Formula & Space group & Functional & Remark & Formation enthalpy [eV atom⁻¹] \\
\hline
AgNiTe & P4/nmm, #129 & DFT-PBEsol & - & -0.05 \\
ordered Zn0.5Hg0.5SnAs2 & I-4, #82 & DFT-PBEsol & - & -0.07 \\
CuAgLaSr & F-43m, #216 & DFT-PBEsol & - & -0.09 \\
GaNiV & I4mm, #107 & DFT-HSE06 & - & -0.28 \\
ordered In0.4Ga0.6Sb0.4As0.6 & Imm2, #44 & DFT-r2SCAN & - & -0.30 \\
HfSn2O4 & P42/mbc, #135 & DFT-r2SCAN & - & -2.35 \\
CuPdRhHf & Pmmm, #47 & DFT-HSE06 & doubtful: it includes the strain energy of another functional's geometry & -0.82 \\
InH3 & Immm & rev-vdW-DF2 & - & 0.42 \\
CrRh4 & I4/m & SevenNet-0 (machine-learned potential) & - & -0.09 \\
CuBa2O2F2 & I4/mmm, #139 & TM & doubtful: it includes the strain energy of another functional's geometry & -2.72 \\
SnHf2S2Se4 & P3m1, #156 & MACE-MPA-0 (machine-learned potential) & doubtful: it includes the strain energy of another functional's geometry & -1.04 \\
YCsSe2 & P-3m1, #164 & MS0 & - & -1.88 \\
Ga2AlInN3As & Pm, #6 & DFT-r2SCAN & - & -0.46 \\
ordered Na1.75Li0.25O & Imm2, #44 & DFT-PBEsol & - & -1.23 \\
IrCsRb2O6 & Fm-3m, #225 & MS0 & - & -1.01 \\
Co2NiCdN & P4/mmm & r2SCAN-L & - & -0.02 \\
ZnMg2Pd9 & P-3m1, #164 & PET-MAD-S 1.6 (machine-learned potential) & - & -0.43 \\
AlIrRuTa & Pmmm, #47 & LAK & - & -0.76 \\
Y3Se2SF3 & R32, #155 & SevenNet-l3i5 (machine-learned potential) & - & -2.88 \\
Ge3Se5O & P1 & DFT-r2SCAN & - & -0.42 \\
ordered Ba0.5Sr0.5InO3 & Fm-3m, #225 & DFT-PBEsol & - & -1.83 \\
Ta2AlScO8 & Imm2, #44 & DFT-r2SCAN & - & -3.32 \\
RbMgBi & P4/nmm & DFT-PBEsol & - & -0.49 \\
Zn2Ba2OSe2F2 & I4/mmm, #139 & optB88-vdW & - & -2.32 \\